Computed values

PET-MAD (a learned potential, unrelaxed) gives the amorphous Ti₀.₅₀Si₀.₅₀ contact to Si with S substituted for Si at film site 12 (neighbours: 7 Ti, sample 13) a segregation energy relative to the bulk of -2.14 eV.

PET-MAD (a learned potential, unrelaxed) gives P in a void of the film (site 1, with 2 Ti, 5 Ge and 2 Si as neighbours) at a contact of amorphous Ti0.50(Si,Ge)0.50 on Si0.5Ge0.5, sample 22 a segregation energy relative to the bulk of 3.60 eV.

r²SCAN (VASP, relaxed) predicts that the phosphorus dopant replacing silicon at site 3 of plane 1, next to 3 Ni, 2 Ge and 1 Si atoms, at the interface between Si₀.₅Ge₀.₅ and amorphous Ni₀.₅₀(Si,Ge)0.50 (sample 3) has a segregation energy relative to the bulk of -1.03 eV, an electron Schottky barrier shift ΔφBn of -0.0492 eV and an added volume ΔV from the dopant of -2.61 Å3.

r²SCAN (VASP, relaxed) gives In for Ge in the film (site 1, with 1 Ti and 4 Ge as neighbours) at a contact of amorphous Ti0.33(Si,Ge)0.67 on Si0.5Ge0.5, sample 2 a segregation energy relative to the bulk of -1.18 eV, an electron Schottky barrier shift ΔφBn of -0.0863 eV and an added volume ΔV from the dopant of 4.35 Å3.